DFT results

We ran PBEsol+DMFT on TiCo₂Sn [P4/mmm, tetragonal] and found that its largest lasting magnetic moment of any d shell in the paramagnetic regime is 0.450 μB, its highest instantaneous on-site magnetic moment of the d electrons is 1.601 μB and its mass enhancement factor is 1.748.
We ran PBEsol+DMFT on TiBrI2 [Ama2] (+3% uniaxial strain along [010], other dimensions held) and found that its largest lasting magnetic moment of any d shell in the paramagnetic regime is 0.871 μB, its highest instantaneous on-site magnetic moment of the d electrons is 1.542 μB and its mass enhancement factor is 2.326.
When YFe₂ [Fd3̄m, cubic] is calculated with PBEsol+DMFT, the largest lasting magnetic moment of any d shell in the paramagnetic regime is 1.133 μB, the highest instantaneous on-site magnetic moment of the d electrons is 2.087 μB and the mass enhancement factor is 2.508.
When Pd3Ni5 [Cmmm] is calculated with PBEsol+DMFT, the largest lasting magnetic moment of any d shell in the paramagnetic regime is 0.522 μB, the highest instantaneous on-site magnetic moment of the d electrons is 1.051 μB and the mass enhancement factor is 2.721.
We ran PBEsol+DMFT on TaNb2WC4 [R-3m] (R-3m order with 40% unlike pairs) and found that its largest lasting magnetic moment of any d shell in the paramagnetic regime is 0.044 μB, its highest instantaneous on-site magnetic moment of the d electrons is 1.655 μB and its mass enhancement factor is 1.032.
We ran PBEsol+DMFT on H4NiO2Br2 [C2/m] and found that its largest lasting magnetic moment of any d shell in the paramagnetic regime is 1.858 μB and its highest instantaneous on-site magnetic moment of the d electrons is 1.896 μB.
When Sr₂RhCdN [P4/mmm, tetragonal] is calculated with PBEsol+DMFT, the largest lasting magnetic moment of any d shell in the paramagnetic regime is 0.016 μB, the highest instantaneous on-site magnetic moment of the d electrons is 1.145 μB and the mass enhancement factor is 1.032.
We ran PBEsol+DMFT on CrNi₅ [P4/mmm, tetragonal] and found that its largest lasting magnetic moment of any d shell in the paramagnetic regime is 0.406 μB, its highest instantaneous on-site magnetic moment of the d electrons is 2.082 μB and its mass enhancement factor is 1.921.
We ran PBEsol+DMFT on V₃Si₂C₂N₃ [R3m, rhombohedral] and found that its largest lasting magnetic moment of any d shell in the paramagnetic regime is 1.564 μB, its highest instantaneous on-site magnetic moment of the d electrons is 2.262 μB and its mass enhancement factor is 2.785.
When Li₂RuBr₆ [R3̄, rhombohedral] is calculated with PBEsol+DMFT, the largest lasting magnetic moment of any d shell in the paramagnetic regime is 1.749 μB and the highest instantaneous on-site magnetic moment of the d electrons is 2.144 μB.
We ran PBEsol+DMFT on Mn3Sn2Se2 [R-3m] (on the lattice of Mn3Sn2S2) and found that its largest lasting magnetic moment of any d shell in the paramagnetic regime is 2.088 μB and its highest instantaneous on-site magnetic moment of the d electrons is 2.673 μB.
We ran PBEsol+DMFT on PdTi [Pm3̄m, cubic] (P = 16 GPa) and found that its largest lasting magnetic moment of any d shell in the paramagnetic regime is 0.326 μB, its highest instantaneous on-site magnetic moment of the d electrons is 1.679 μB and its mass enhancement factor is 1.269.